Computed values

We ran vdW-DF-cx on Heusler TiCo2Al in Fm-3m (-1% uniaxial strain along [110]) and found that its magnetization M is 0.2 Bohr magnetons per atom. As measured, unstrained TiCo2Al (L2_1 Heusler, Fm-3m) has a saturation moment per atom of 0.185 μB.
When Pt2P3N in P2_1 (under uniaxial strain of -4.5% in the [010] direction) is calculated with r2SCAN meta-GGA, the strain energy is 35.93 meV per atom and the uniaxial stress σ (positive in tension) is -18.60 GPa.
We ran SCAN+rVV10 on AlB2N3 in Cm and found that its calculated smallest valence-to-conduction band gap at the same k-point is 3.812 eV.
When InSbTe2 in P4/mmm is calculated with MACE-MPA-0 (machine-learned potential), the second-order elastic constant C44 is 7.60 GPa, the isotropic Poisson ratio (VRH) is 0.321, the isotropic aggregate VP is 2.896 km/s, the polycrystalline transverse sound velocity is 1.486 km/s and the Debye temperature derived from elastic moduli is 156.2 K.
We ran HSE06 hybrid DFT on BiMoN3 in Cmcm (remark: without LO-TO splitting) and found that its highest Γ-point phonon frequency is 935 cm-1.
We ran PET-OMat-S+D3(BJ) (machine-learned potential) on AgGaGeSeS3 in P1 and found that its G_Hill is 18.26 GPa, its VRH-averaged elastic modulus E is 47.27 GPa, its isotropic Poisson ratio (VRH) is 0.294, its isotropic aggregate VP is 3.766 km/s, its polycrystalline transverse sound velocity is 2.033 km/s and its Debye temperature derived from elastic moduli is 238.1 K.
When Sr3CaS2O2 in P4/mmm is calculated with SG4, the mean atomic volume is 22 Å3/atom.
We ran optB86b-vdW on BaSrCd4Ag2Zn2 in Amm2 and found that its mean atomic volume is 25 Å3/atom.
We ran r²SCAN0 on InP and found that its calculated band gap Eg is 2.3 eV. When it is measured, the band gap is 1.42 eV (zincblende, 0 K).
When CdZn4S3Te2 in Imm2 is calculated with r2SCAN meta-GGA, the effective mass of electrons is 0.15 m0.
When ScInN2 in R-3m (under biaxial strain of +1.5% in the (0001) plane) is calculated with DFT (PBEsol), the cell parameter a is 3.284 Å, the lattice parameter c is 31.15 Å, the mass density is 6.433 g/cm³, the mean NN distance is 2.283 Å, the shortest Sc–neighbor distance in the first coordination shell is 2.250 Å and the largest Sc–ligand distance in the first coordination shell is 2.284 Å.
We ran HISS+SOC on Pt3Al in Pm-3m (-0.8% biaxial strain in the (110) plane) (remark: without LO-TO splitting) and found that its highest Γ-point phonon frequency is 233 cm-1.
We ran MACE-MPA-0+D3(BJ) (machine-learned potential) on Sn4S6TeSe in P3m1 and found that its bulk modulus K is 35 GPa.
When CaRuZn2 in P4/mmm is calculated with optB88-vdW, the mean atomic volume is 17 Å3/atom.
We ran DFT-LDA on GaAl3P3Sb in Cm (at 4 gigapascals) and found that its mean atomic volume is 21 Å3/atom.
When ScTi2PdN in I4/mcm is calculated with DFT-LDA, the electronic DOS in a window of about ±0.2 eV centered on the Fermi energy is 0.573 states/eV per atom.